{"formula": "BeMn15Ca8P16", "sg": "P1", "xc": "r2SCAN", "mean atomic volume [Å3/atom]": 19.2}
{"formula": "Y2Ca9O12", "sg": "P-3m1", "case": "(02-21) facet", "xc": "r2SCAN", "remark": "may be polar", "E_surf [J/m^2]": 1.21}
{"formula": "Os3As4S2", "sg": "P21/c", "xc": "r2SCAN", "remark": "the magnetic order is undecided", "net magnetic moment μ [μB/atom]": 0.00}
{"formula": "AuMoN2", "sg": "P63/mmc", "case": "(10-12) surface", "xc": "PBEsol", "work function φ [eV]": 5.12}